First-principles data

compound & case & theory & remark & result \\
\hline
amorphous ternary oxide containing gallium and zinc in a mole ratio of 1 to 2 & O atom (bonded to 4 Zn; 3.44 Å from the defect) at an O vacancy holding one H (charge +1; as H on metal; the missing O was bonded to 4 Zn; nearest metals Zn at 1.7 Å, Zn at 2.0 Å, Zn at 2.2 Å, Zn at 2.7 Å and Zn at 3.2 Å) & r2SCAN meta-GGA & such values missed their lab check; a learned potential made the glass & ¹⁷O QCC (C_Q) 1.88 MHz; quadrupolar asymmetry parameter η$_Q$ 0.16 \\
amorphous In$_2$O$_3$ & O atom (bonded to 4 In; 3.59 Å from the defect) at an O vacancy holding two H (charge +2; as one H on metal and a hydroxyl; the missing O was bonded to 4 In; nearest metals In at 2.0 Å, In at 2.3 Å, In at 2.4 Å, In at 2.9 Å and In at 4.0 Å) & LAK on r²SCAN geometries & such values missed their lab check; a learned potential made the glass & ¹⁷O QCC (C_Q) 2.11 MHz \\
amorphous Ga-Zn oxide (Ga:Zn = 1:5) & O atom (bonded to 1 Ga and 3 Zn; 2.95 Å from the defect) at an O vacancy (charge +2; the missing O was bonded to 1 Ga and 3 Zn; nearest metals Zn at 2.3 Å, Zn at 2.4 Å, Zn at 2.5 Å, Ga at 3.1 Å and Zn at 3.4 Å) & LAK on r²SCAN geometries & such values missed their lab check; a learned potential made the glass; includes a lasting rearrangement of the glass & ¹⁷O QCC (C_Q) 4.17 MHz \\
amorphous In-Ga-Zn oxide (In:Ga:Zn = 3:1:2) & O atom (bonded to 1 In and 2 Ga; 3.21 Å from the defect) at interstitial H (charge +1; as a hydroxyl; nearest metals Zn at 2.4 Å, Zn at 2.5 Å, Zn at 2.7 Å, Zn at 2.8 Å and Ga at 3.1 Å) & LAK on r²SCAN geometries & such values missed their lab check; a learned potential made the glass & ¹⁷O QCC (C_Q) 5.33 MHz \\